First-principles data

Crystal & System & Method & Remark & Reaction energy of the ligand's uptake [eV] \\
\hline
α-AlF₃(011̄2) with one extra AlF₃ formula unit & reaction Al* + F* + Al(CH3)3(g) → Al(CH3)* + AlF(CH3)2(g) at the added Al atom (originally bonded to 5 F), 1.92 nm² cell & r2SCAN+rVV10 & not checked against measurements & -0.30 \\
fluorinated α-Al2O3(0001), with 15.3 F per nm² & reaction Al* + F* + Hacac(g) → Al(acac)* + HF(g) at a top Al atom (originally bonded to 3 O and 3 F), 1.37 nm² cell & RPBE//r2SCAN+rVV10 & not checked against measurements & 2.43 \\
clean a-HfO₂ & reaction Hf(HCOO)* + HCOOH(g) → Hf(HCOO)2* + H* (on O) at a top Hf atom (originally bonded to 5 O), 1.19 nm² cell & ωB97M-V//r2SCAN+rVV10 & not checked against measurements; a state may be metastable; one patch of a glass that a learned potential made & -1.96 \\